| Formula | Symmetry | Case | Functional | Remark | Result |
|---|---|---|---|---|---|
| amorphous Ta2O5 with 4.7 OH per nm² | - | reaction O-H* + MoOCl4 → O-MoOCl3* + HCl, 1.27 nm² cell, gas at 10 Pa | transition-state theory on rev-vdW-DF2//r²SCAN+rVV10 | not checked against measurements; one patch of a glass that a learned potential made; other bonds change too; the slab has a lower form | Ea for desorption of the gaseous product (Arrhenius, 250 °C) 0.38 eV; log10 of the desorption rate constant of the gaseous product in s⁻¹ at 250 °C 11.4 |
| pristine Ru(0001) surface | - | reaction GeH4 → GeH3* + H* (dissociative adsorption), 1.01 nm² surface cell | rev-vdW-DF2//r²SCAN+rVV10 | not checked against measurements; other bonds change too | reaction energy from separated reactants to product -3.70 eV |
| B + Si system (two neutral atoms in free space) | - | lowest electronic state found, relative to the separated-atom limit | scalar-relativistic PBE0 | not checked against measurements | potential energy of interaction with the atoms 0.07 Å apart 9134.8 eV; potential energy of interaction with the atoms 0.1 Å apart 5436.3 eV; potential energy of interaction with the atoms 0.125 Å apart 3821.4 eV; potential energy of interaction with the atoms 0.15 Å apart 2823.0 eV; potential energy of interaction with the atoms 0.2 Å apart 1716.7 eV; potential energy of interaction with the atoms 0.25 Å apart 1146.1 eV |
| [MoOCl(OH)2(H2O)2] dissolved in water | - | octahedral, spin multiplicity 2 | B3LYP-D4/C-PCM with 12 explicit outer waters | - | average Mo–Cl bond length 2.467 Å; average molybdenum–oxo bond length 1.687 Å; mean molybdenum–oxygen distance for coordinated OH⁻ 1.948 Å; mean Mo–O(water) bond distance 2.239 Å; no. of H-bonds donated to outer H₂O 5; number of HOH···solute hydrogen bonds from the outer waters 5 |
| reaction HfCl4* + Si* → HfCl3* + SiCl* on Si-terminated HfSi(210) (axes b < c < a) | - | - | RPBE//rev-vdW-DF2 | this method puts whole depositions too far uphill | reaction energy with each species adsorbed separately 0.34 eV |
| bulk solid phase of SnF4 | I4/mmm | etch reaction SnF4(s) + 2 CH4(g) → SnF2(CH3)2(g) + 2 HF(g) | RPBE//r²SCAN+rVV10 | only r2SCAN+rVV10 has a lab check's verdict | overall ΔE per removed atom 1.29 eV |
| amorphous In-Ga-Zn oxide (In:Ga:Zn = 2:2:1) | - | O atom (bonded to 2 In, 1 Ga and 1 Zn at 1.93 to 2.22 Å), defect-free, quenched sample 4 | r²SCAN with semicore states | such values missed their lab check; a learned potential made the glass | ¹⁷O C_Q 3.12 MHz |
| amorphous HfO2 layer between (001)-oriented TiN electrodes with an additional 5.2 oxygen atoms per square nanometre | - | Ti atom (bonded to 4 N at 2.02 to 2.20 Å and 2 O at 2.07 to 2.23 Å; 2.2 Å from the defect's centre; in the electrode's outer plane) at an N vacancy (in the electrode's outer plane) in a stack | r²SCAN ΔSCF | atoms' shifts narrowly missed their lab check; one small model of the interface; the stack has a lower, rebuilt form; atoms move off their sites | Ti 2p core-level shift relative to the same atom in the defect-free structure -0.07 eV |
| zincblende GaN with 8.33% B cation substitution | - | relaxed lattice parameters and positions (zero stress), one Ga44B4N48 SQS, no configurational averaging | LDA | the same calculation in HSE06 missed its lab check | calculated bandgap energy (counting any defect levels) 2.19 eV |
| gas-phase dissociative electron attachment e⁻ + Mo(NtBu)H2 → Mo(NtBu)H⁻ + H | - | - | ωB97M-V//ωB97X-D3(BJ) | not checked against measurements; a ground state's spin is unsure | thermodynamic threshold (T = 0 K) 1.94 eV |
| H_i in a-In-Ga-Zn-O (In:Ga:Zn = 3:2:1) | - | average over 3 sites with 1 Ga and 1 Zn in the first cation shell of the hydroxyl O | HSE06 | a learned potential made the glass; not checked against measurements | lowest single-hop barrier for proton transfer to another O, charge +1 0.57 eV |
| ferroelectric o-phase (Pca21) Hf0.5Zr0.5O2 (001) layer between two grounded Mo (110) contacts | - | 8 cation planes thick, ordered alloy, bcc Mo strained to fit the film, abrupt single-domain model, polarization counted from cubic fluorite, polarized from bottom to top, with one O vacancy in the outermost layer at the bottom interface, one per 79 Å², neutral cell, planes counted from the interface that the polarization points away from | r²SCAN+rVV10 | not checked against measurements | DOS at the Fermi level in cation layer 7 0.0084 per eV per cation; DOS at the Fermi level in cation layer 8 0.16 per eV per cation |
| NiSi2 | - | B-steps, running along a close-packed direction with triangular microfacets, on the (111) surface, fluorite structure, unreconstructed, terrace ending in a whole Si-Ni-Si layer, one layer high, from the vicinal (553) surface with terraces 14.3 Å wide, third lowest-energy edge termination in PBEsol at midway chemical potentials, whose least coordinated atom is Si with 4 neighbours, with 1 more Si atom per period than the crystal and its terraces would have | r²SCAN+rVV10 on rescaled PBEsol geometries | rough, as it depends on the slab's thickness; such dipoles came out smaller than the few measured ones | electric dipole moment of one repeat length of step (positive for work function change ΔΦ < 0) -0.378 D |
| step-and-terrace 4H-SiC(0001) surface, H-covered, with a step height of one bilayer | - | reaction H* + H* → H2(g) (recombinative desorption) at an atom of a step's edge and the lower terrace's nearest (C-H and Si-H), 2.62 nm² surface cell | r²SCAN+rVV10 | not checked against measurements | reaction energy with products at infinite separation 3.65 eV; reaction energy ΔE before by-product desorption, products adsorbed 3.60 eV; energy required to desorb the gaseous product 0.05 eV |
| gas-phase ion-pair formation e⁻ + AlMe2(NiPr2) → AlMe(NiPr2)⁺ + CH3⁻ + e⁻ | - | - | r²SCAN-D4//ωB97X-D3(BJ) | not checked against measurements | thermodynamic threshold (T = 0 K) 8.96 eV |
| Ni + Pt system (two neutral atoms in free space) | - | b = 0 trajectory on the lowest electronic state found, as a function of relative translational energy | scalar-relativistic PBE0 | not checked against measurements; lacks spin-orbit coupling, which matters here | distance of closest approach at 1 eV 1.745 Å; distance of closest approach at 3 eV 1.674 Å; distance of closest approach at 10 eV 1.528 Å; distance of closest approach at 30 eV 1.332 Å; distance of closest approach at 100 eV 1.088 Å |